Simulation summary

As measured, TiAl (γ, P4/mmm) has a bulk modulus of 111 GPa.
Task: estimate the r²SCAN result for TiAl in Pnma, orthorhombic.
Answer: bulk elastic modulus 123 GPa

Q: What does PET-OMat-S (machine-learned potential) give for InGa3Al2P6 in P3m1?
A: The bulk elastic modulus is 74 GPa.

Task: estimate the GGA-PBEsol result for Cu<sub>2</sub>Al<sub>2</sub>STe<sub>3</sub> in C2, monoclinic.
Answer: bulk elastic modulus 64 GPa

Q: What does SevenNet-l3i5 (machine-learned potential) give for Cu<sub>3</sub>Hg<sub>2</sub>In<sub>3</sub>Te<sub>8</sub> in P-4, tetragonal?
A: The bulk elastic modulus is 40 GPa.

Task: estimate the HSE result for CaVO<sub>2</sub>H in P4/mmm, tetragonal (remark: not the ground state; doubtful).
Answer: bulk elastic modulus 159 GPa

Q: What does PET-OMat-S (machine-learned potential) give for TaNbPdNi in P4mm, tetragonal?
A: The bulk elastic modulus is 188 GPa.

Q: What does SevenNet-l3i5 (machine-learned potential) give for V<sub>5</sub>Ir in Cmmm, orthorhombic?
A: The bulk elastic modulus is 213 GPa.

Task: estimate the GGA-PBEsol result for YRuIr in Imma.
Answer: bulk elastic modulus 202 GPa

Q: What does PET-OMAD-S (machine-learned potential) give for Cu<sub>3</sub>Al<sub>3</sub>SiSe<sub>8</sub> in P-4, tetragonal?
A: The bulk elastic modulus is 58 GPa.

Q: What does SevenNet-l3i5 (machine-learned potential) give for MgMo2Rh3 in P4/mmm?
A: The bulk elastic modulus is 168 GPa.

Task: estimate the HISS result for Al4N3P in Pm.
Answer: bulk elastic modulus 170 GPa

Q: What does PET-OMat-S (machine-learned potential) give for ScHfNi in P4/nmm, tetragonal?
A: The bulk elastic modulus is 93 GPa.

Task: estimate the GGA-PBEsol result for Nb<sub>3</sub>Ru<sub>2</sub>Mo<sub>2</sub> in R-3m, rhombohedral.
Answer: bulk elastic modulus 248 GPa

Q: What does SevenNet-0 (machine-learned potential) give for Rb<sub>3</sub>LuBr<sub>6</sub> in R-3, rhombohedral?
A: The bulk elastic modulus is 12 GPa.

Task: estimate the GGA-PBEsol result for Pd5Tl in Cmmm.
Answer: bulk elastic modulus 177 GPa

Task: estimate the HSEsol result for Ti<sub>6</sub>ZnGa in Pm-3, cubic.
Answer: bulk elastic modulus 130 GPa

Q: What does PET-MAD-S 1.6 (machine-learned potential) give for Ca6SeSTe4 in C2/m, #12?
A: The bulk elastic modulus is 44 GPa.

Q: What does HSE give for TaAgPtZn in I-4m2, tetragonal (remark: doubtful: it relaxed to a cell whose proportions differ from the given one's by over 8%)?
A: The bulk elastic modulus is 189 GPa.

Q: What does GGA-PBEsol give for YRhTe in F-43m, cubic?
A: The bulk elastic modulus is 110 GPa.

Q: What does GGA-PBEsol give for WMoRu<sub>3</sub>Ag<sub>3</sub> in Amm2, orthorhombic?
A: The bulk elastic modulus is 204 GPa.

Task: estimate the SevenNet-l3i5 (machine-learned potential) result for ZrNbWN3 in P-3m1.
Answer: bulk elastic modulus 288 GPa

Q: What does PET-OMAD-S (machine-learned potential) give for AgHg<sub>2</sub>GaSe<sub>2</sub>S<sub>2</sub> in Fmm2, orthorhombic?
A: The bulk elastic modulus is 57 GPa.

Q: What does r²SCAN give for LaCN<sub>2</sub>F in Cmcm, orthorhombic?
A: The bulk elastic modulus is 106 GPa.

Q: What does GGA-PBEsol give for Ba<sub>5</sub>Au<sub>2</sub>O<sub>8</sub> in I4/mmm, tetragonal?
A: The bulk elastic modulus is 90 GPa.